r2SCAN+rVV10 run on perovskite SrTiO3 with 1 La for Sr and 1 Al for Ti in 4 formula units, lowest arrangement found, (001) film clamped to the lattice of SrRuO3, space group P1, pseudocubic axes a ≤ b (remark: this method missed its lab check; for one orientation of the dopants; the cell is polar, so this may be a frozen ferroelectric's response; r2SCAN+rVV10 missed a lab check of how strain shifts anatase's soft mode; omits the quantum motion that keeps real SrTiO3 non-polar) finished: soft phonon frequency for polarization along a = 54 cm^-1, b-axis soft-mode frequency = 37 cm^-1, c-axis soft-mode frequency = 145 cm^-1, a-axis soft-mode contribution normalized to the a-axis ionic dielectric constant = 0.29, fraction of the b-axis ionic permittivity due to the soft mode = 0.17, c-axis soft-mode contribution normalized to the c-axis ionic dielectric constant = 0.10
r2SCAN+rVV10 run on Si(111) slab with H surface coverage of 7.8 atoms per square nanometre, built from the bare (2×2) surface with adatoms and rest atoms, removal of one surface atom as SiH(g), cell area 1.53 nm² (remark: not checked against measurements; a rebuilt layer, which a real surface needn't reach; an upper bound) finished: removal energy at the easiest site found, with any ligands taken from the surface = 5.72 eV
optB88-vdW//rev-vdW-DF2 run on CH₃N(CH₃)CH₂CHCH₂* → N(CH₃)₂* + CH₂CHCH₂* on Al-terminated θ-CuAl₂(001) (remark: not checked against measurements) finished: reaction energy with each species adsorbed separately = -0.55 eV
PBE0-D3(BJ)//ωB97X-D3(BJ) run on MoBr(CO)₂ → MoBr(CO) + CO (gas phase) (remark: not checked against measurements; a ground state's spin is unsure) finished: D_0 = 1.45 eV
r2SCAN+rVV10 run on clean GaN(10-10) surface with one substitutional indium atom at the nearest like top-layer site not directly bonded to the reacting site, reaction NH3(g) → NH2* + H* (dissociative adsorption; NH2 goes to the Ga atom and H to the N atom) at two bonded surface atoms (bare Ga and bare N), surface supercell of 1.32 nm² finished: d(N–Ga) at the TS (bond formed) = 1.99 angstrom, d(H–N) at the TS (bond formed) = 1.40 angstrom, TS bond length of the N–H bond that is cleaved = 1.27 angstrom, lower bound on the size of the imaginary frequency along the reaction coordinate at the TS = 1366 cm^-1
r²SCAN run on m-hafnium(IV) oxide, nearest-neighbor Si_Hf–Nᵢ pair, defect charge +3, C1 point symmetry finished: mean N–O distance (defect N to 2 O neighbours) = 1.374 angstrom, mean Si–O distance (defect Si to 3 O neighbours) = 1.727 angstrom, total spin magnetic moment = 0 μB
r²SCAN run on an O vacancy with 2 N in place of 2 O beside it near the interface of amorphous HfO2 on amorphous In2O3, 0.0 Å into the amorphous HfO2 from interface 1 (remark: one site in one model; shallow levels aren't counted; the defect moves or rebonds away from this site; includes a wider rearrangement of the stack) finished: thermodynamically stable charge state with E_F at the valence band maximum of amorphous In₂O₃ = 4 e, thermodynamically stable charge state for E_F at the a-In₂O₃ CBM = 3 e
transition-state theory on ωB97M-V//r2SCAN+rVV10 run on amorphous SiO₂ film surface with an areal OH density of 4.1/nm², reaction O-H* + Hf(NMe2)4 → O-Hf(NMe2)3* + HNMe2 (Hf(NMe2)4 = tetrakis(dimethylamido)hafnium) at a full inhibitor layer of bis(dimethylamino)dimethylsilane (bound by SiMe2(NMe2)2 + H* → SiC4H12N* + C2H7N; 2.1 per nm²), supercell area 1.45 nm², p_gas = 10 Pa (remark: not checked against measurements; one patch of a glass that a learned potential made; the slab has a lower form; with estimated vibrations) finished: Arrhenius activation energy E_a with the adsorbed state as initial state, T = 250 °C = 0.44 eV, base-10 logarithm of the unimolecular rate constant from the adsorbed state in s⁻¹ at 250 °C = 7.1, log10 k_r (reverse reaction, k_r in s⁻¹) at 250 °C = 1.3, E_a for desorption of the gaseous product (Arrhenius, 250 °C) = 0.53 eV, log10 of the desorption rate constant of the gaseous product in s⁻¹ at 250 °C = 10.3, log10 of the reaction probability at 250 °C = -5.0
r2SCAN+rVV10 run on P/N co-substituted anatase TiO₂ with 2 P on the Ti sublattice and 2 N on the O sublattice per 8 f.u., space group P21, fully optimized lattice, most stable atomic arrangement found, axes referred to ideal anatase with a ≤ b (remark: this method missed its lab check) finished: soft phonon frequency for polarization along a = 426 cm^-1, b-axis soft-mode frequency = 426 cm^-1, c-axis soft-mode frequency = 427 cm^-1, a-axis soft-mode contribution normalized to the a-axis ionic dielectric constant = 0.11, fraction of the b-axis ionic permittivity due to the soft mode = 0.11, c-axis soft-mode contribution normalized to the c-axis ionic dielectric constant = 0.21
PBE0-D3(BJ)/SMD//B3LYP-D4 run on reaction GeH₂F-GeH₃ + HF₂⁻ (Ge-Ge cleavage, aqueous, Ge cluster model), 3 additional explicit H₂O, etchant at 1 mol L⁻¹, associative reaction path (remark: this method missed its lab check; no saddle was found, so a constrained structure stands in for it) finished: Gibbs free energy of the first transition state (Ge-F bond formation) relative to the separated reactants at 25 °C = 37.9 kJ mol⁻¹
LAK on r2SCAN geometries run on InGaZnO₄ quenched into the amorphous state at 270 K ps⁻¹, Ga atom (bonded to 4 O; to 5 O without the defect; 2.38 Å from the defect) at interstitial H (charge +1; as a hydroxyl; nearest metals Zn at 2.2 Å, Ga at 2.4 Å, Zn at 2.6 Å, Zn at 2.7 Å and In at 2.7 Å) (remark: such values missed their lab check; a learned potential made the glass; the sign means little, as η is near 1) finished: ⁷¹Ga quadrupole coupling constant (C_Q) = 16.5 MHz
PBEsol on r2SCAN+rVV10 geometries run on polar o-phase (Pca21) Hf₀.₅Zr₀.₅O₂(001) with IrAl(110) top and bottom contacts shorted together, 8 cation planes thick, ordered alloy, CsCl-type IrAl strained to fit the film, abrupt single-domain model, polarization counted from cubic fluorite, polarized from bottom to top, with one O vacancy in the outermost layer at the top interface, one per 79 Å², neutral cell (remark: not checked against measurements) finished: ΔE_vac (ref. O₂, 0 K, uncorrected) = 3.65 eV
r2SCAN+rVV10 run on t-BaTiO₃(001) (space group P4mm) between Ir-terminated IrAl(001) electrodes in short circuit, 17 cation planes thick, ending in TiO2, CsCl-type IrAl strained to fit the film, abrupt single-domain model, at the interface that the polarization points away from (remark: not checked against measurements; the electrode is strained by up to 6.2%) finished: areal number density of film O to electrode Ir contacts = 12.7 per nm², shortest contact distance between film O and electrode Ir atoms = 2.08 angstrom, average O(film)–Ir(electrode) bond length = 2.08 angstrom, areal number density of film Ti to electrode Ir contacts = 25.4 per nm², shortest contact distance between film Ti and electrode Ir atoms = 2.90 angstrom, average Ti(film)–Ir(electrode) bond length = 2.90 angstrom
r2SCAN+rVV10 run on CoCp2 adsorbed on bare NiAl(110), coverage 1.08 per nm², intact finished: surface deformation energy = 0.01 eV, adsorbate deformation energy = 0.08 eV, interaction energy between the deformed adsorbate and the deformed surface = -1.10 eV, change in nonlocal dispersion energy on adsorption = -0.43 eV
LAK on r2SCAN geometries run on non-crystalline In–Ga–Zn oxide with [In]:[Ga]:[Zn] = 1:1:4, Zn atom (bonded to 4 O; 3.47 Å from the defect) at an O vacancy (charge +2; the missing O was bonded to 1 In, 1 Ga and 1 Zn; nearest metals In at 2.2 Å, Zn at 2.3 Å, Ga at 2.8 Å, Zn at 3.1 Å and Zn at 3.4 Å) (remark: such values missed their lab check; a learned potential made the glass) finished: ⁶⁷Zn NMR quadrupolar coupling parameter C_Q = 25.7 MHz
rev-vdW-DF2 run on Janus Te–Mo–S monolayer (H-MoSTe) placed Te face down on single-layer MoSe₂ with the AbA CbC stacking pattern, stacking listed bottom to top, anions in uppercase, layers strained to a common in-plane lattice constant (remark: not checked against measurements) finished: VBM relative to the vacuum level above = -6.172 eV, E_C − E_vac,top = -5.402 eV
r²SCAN run on antipolar Pbca phase of Hf₀.₅Zr₀.₅O₂ with Gd substituted on 18.8% of the cation sites and 4.69% of the O sites vacant for charge compensation, cell and ions relaxed to zero stress, single Hf₁₃Zr₁₃Gd₆O₆₁ SQS cell (remark: not checked against measurements; the antipolar phase is strongly distorted; a more distorted form of the stress-free antipolar phase is lower; 4f levels left out) finished: calculated energy gap (counting any defect levels) = 4.25 eV
r2SCAN on r2SCAN+rVV10 geometries run on bare (110)-oriented molybdenum surface, surface Mo atom (bonded to 10 Mo; level with the surface's top heavy atom; one of 16 alike) finished: Bader atomic charge q(Mo) in the electronic ground state = -0.06 e, Bader charge of Mo with the core hole (hole charge included) = -0.49 e
DD-RSH-CAM run on YAl₃N₄ (space group Cm, monoclinic), Ru_Y, alloy with an ordered atomic arrangement finished: shortest Ru–N bond length, q = +3 = 1.82 angstrom, displacement of Ru from the lattice site in charge state +3 = 0.04 angstrom, shortest Ru–N bond length, q = +2 = 1.86 angstrom, displacement of Ru from the lattice site in charge state +2 = 0.02 angstrom, shortest Ru–N bond length, q = +1 = 1.92 angstrom, displacement of Ru from the lattice site in charge state +1 = 0.11 angstrom
r2SCAN with half a core hole run on amorphous In₂O₃, O atom (neighbours In at 2.08 Å (which has 4 O), In at 2.19 Å (4 O), In at 2.24 Å (5 O), In at 2.29 Å (7 O); 2.55 Å from the defect) at an O vacancy (charge 0; the missing O was bonded to 3 In; nearest metals In at 1.8 Å, In at 1.8 Å, In at 2.5 Å, In at 3.4 Å and In at 3.7 Å), convolved with a 1 eV broadening function, energies calibrated on the observed peak of ZnO (remark: such values missed their lab check; a learned potential made the glass) finished: O K-edge absorption onset at a cross section of 0.25 Mb = 530.76 eV, spectral centroid E_c of the oxygen K-edge absorption in the range 528 to 548 eV = 538.25 eV, O K-edge XAS peak position (1st of 4 peaks) = 533.6 eV, O K-edge absorption peak energy (2nd of 4 peaks) = 535.7 eV, O K-edge absorption peak energy (3rd of 4 peaks) = 540.9 eV, X-ray absorption peak energy E_p (O K edge, 4th of 4 peaks) = 543.8 eV
r²SCAN run on interstitial O at the (112)[1-10] symmetric tilt grain boundary in C11b MoSi₂, 1 solute atom per 0.82 nm² (remark: not checked against measurements) finished: minimum segregation energy over all sites, referenced to an interstitial site in bulk MoSi₂ (negative = attractive) = -1.89 eV
r2SCAN on HSE06 geometries run on gallium monoarsenide (GaAs), Cᵢ, charge +1, spin 1/2, about C2v symmetry, nucleus: Ga with 4 As at 2.44 to 2.45 Å, 7.33 Å from the atom with the most spin, mean of 4 alike (remark: the isotropic part lacks core polarization; in a test radical the isotropic part was over 25% off the all-electron value) finished: ⁶⁹Ga isotropic hyperfine coupling = 9.12 MHz, ⁶⁹Ga anisotropic hyperfine parameter b (A∥ = a + 2b) = 0.78 MHz
PBE0-D3(BJ)/SMD//B3LYP-D4 run on breaking of the Ga-As bond in a cluster model of GaAs, Ga(OH)₂(H₂O)-AsH₂, on reaction with HBr in the aqueous phase, microsolvated by 3 additional H2O, c(preassociated etchant) = 1 mol/L, entering ligand first adds to the metal center (remark: this method missed its lab check; in ωB97M-V/SMD it lies below a neighboring minimum, so is no barrier from that side; includes the metal's uptake of water; the metal may hold too few waters) finished: ΔG(TS3, Ga–As cleavage) vs. separated reactants at 25 °C = -6.7 kJ mol⁻¹
HSE run on an O vacancy with added H near the interface of amorphous Al2O3 on β-Ga2O3(-201), 1.1 Å into the β-Ga2O3 from interface 1 (remark: one site in one model; shallow levels aren't counted; the passivant doesn't stay bonded at the defect; its depth differs with its charge) finished: stable charge with the Fermi level at the VBM of β-Ga2O3 = 3 e, stable charge with the Fermi level at the CBM of β-Ga2O3 = 1 e